compound, space group, case, theory, formation energy (E_F = E_g/2) [eV]
Cu2MgO4, I4_1/a, "substitutional aluminum impurity at the magnesium site (AlMg), in equilibrium with the phases into which the crystal would decompose", r²SCAN with HSE06 band edges, 0.85
ordered In0.25Al0.75Sb, P-43m, "hydrogen interstitial (H_i), in the growth that favours it most", r²SCAN+rVV10 with HSE06 band edges, 1.74